Compound; Space group; Case; Theory; Result; experiment
trigonal ordered Hf0.25Zr0.75N; P-3m1; -; r²SCAN; "ρ 8.80 g/cm3; formation energy ΔEcp relative to the most competing phases 0 meV atom⁻¹; atomisation energy per atom 7.28 eV/atom; density of states at the Fermi level 0.08 per eV per atom"; -
Ho2Ti2O7 pyrochlore; -; -; PBE0; ρ 7.06 g/cm3; density = 6940 kg/m³, or 6.94 g/cm³
rock-salt SrS; -; -; r2SCAN+rVV10; "ρ 3.65 g/cm3; atomisation energy per atom 5.00 eV/atom"; density = 3.7 g/cm³ (NaCl type), cohesive energy = 212 kcal/mol (0 K)
rhombohedral Pb7BeSn24Te32; R3m; -; HSEsol; "ρ 6.88 g/cm3; formation energy ΔEcp relative to the most competing phases 18 meV atom⁻¹"; -
trigonal Ba12La8Ti8Nb7SbO60; P3m1; -; r²SCAN; "ρ 6.27 g/cm3; formation energy ΔEcp relative to the most competing phases 31 meV atom⁻¹; atomisation energy per atom 6.57 eV/atom"; -
orthorhombic La3RuSn2; Pnma; -; r²SCAN; "ρ 6.91 g/cm3; formation energy ΔEcp relative to the most competing phases 27 meV atom⁻¹; atomisation energy per atom 4.83 eV/atom; density of states at the Fermi level 0.69 per eV per atom"; -
cubic Ge31B; I-43m; no spin; r²SCAN; "ρ 5.30 g/cm3; atomisation energy per atom 3.92 eV/atom; density of states at the Fermi level 0.108 per eV per atom"; -
tetragonal Ti4ZnGe7; I-4m2; -; DFT-LDA; "ρ 7.02 g/cm3; formation energy ΔEcp relative to the most competing phases 1 meV atom⁻¹; density of states at the Fermi level 0.37 per eV per atom"; -
cubic AcGaO3; Pm-3m; -; r²SCAN; "ρ 9.33 g/cm3; formation energy ΔEcp relative to the most competing phases -43 meV atom⁻¹; atomisation energy per atom 5.94 eV/atom"; -
W3Be2B2; Immm; -; r²SCAN; "ρ 13.85 g/cm3; formation energy ΔEcp relative to the most competing phases 51 meV atom⁻¹; atomisation energy per atom 6.58 eV/atom; density of states at the Fermi level 0.26 per eV per atom"; -
trigonal MnNbCl6; P-31c; -; r2SCAN+U+rVV10; "ρ 2.97 g/cm3; formation energy ΔEcp relative to the most competing phases 42 meV atom⁻¹"; -
cubic Rb3Sn4; I-43m; -; r²SCAN; "ρ 3.43 g/cm3; formation energy ΔEcp relative to the most competing phases 243 meV atom⁻¹; atomisation energy per atom 2.27 eV/atom; density of states at the Fermi level 0.45 per eV per atom"; -
orthorhombic Ca2Ni7P4; Pmn21; -; r2SCAN+rVV10; "ρ 5.99 g/cm3; formation energy ΔEcp relative to the most competing phases -20 meV atom⁻¹; atomisation energy per atom 4.88 eV/atom; density of states at the Fermi level 0.55 per eV per atom"; -
tetragonal Mg4TeSe2S; P-4m2; -; vdW-DF3-opt2; "ρ 3.18 g/cm3; formation energy ΔEcp relative to the most competing phases 44 meV atom⁻¹"; -
cubic RhInSb; F-43m; -; r2SCAN+rVV10; "ρ 8.92 g/cm3; formation energy ΔEcp relative to the most competing phases 53 meV atom⁻¹; atomisation energy per atom 4.18 eV/atom; density of states at the Fermi level 0.41 per eV per atom"; -
monoclinic LaY3Sc4O12; Pm; -; r²SCAN; "ρ 5.15 g/cm3; formation energy ΔEcp relative to the most competing phases 20 meV atom⁻¹; atomisation energy per atom 7.16 eV/atom"; -